Calculated properties

## deposition of iridium on Ir(211) by thermal ALD cycles of Ir(CF3COCHCOCF3)(CO)₂/B₂H₆, doses: 10 Pa for 2 s then 100 Pa for 10 s, with 5 s purges, hfac: hexafluoroacetylacetonate
a mean-field microkinetic model on rev-vdW-DF2 (worse than guessing on published processes) results
remark: this model missed its lab check; every site acts as a step edge in the model; the precursor already loosens a ligand as it lands; the model has no sink for the precursor's carbon, so any that stays limits growth; saturation is unsure, as dense layers rebuild the surface; no growth of Ir, with solid B13C2 favoured; that may be false, as this functional puts deposition too far uphill; not yet steady
net Ir growth per cycle at 100 °C: 0.00 atoms/nm²